Simulation summary

3C-SiC (space group F-43m, No. 216), nitrogen at an interstitial site, charge state q = 0, spin S = 1/2, defect density 1×10²⁰ cm⁻³ by PBEsol (partly with r2SCAN force constants) + T-matrix and Boltzmann transport (remark: the same calculation in r2SCAN missed its lab check; leaves out scattering by the defect's spin or reorientation; may not be converged in the phonon mesh; from a small supercell, whose images affect the defect strongly; rough, as its distortion may be an artifact of one k-point) => κL at 200 K 272 W/m-K, κL at 400 K 156 W/m-K, κL at 600 K 111 W/m-K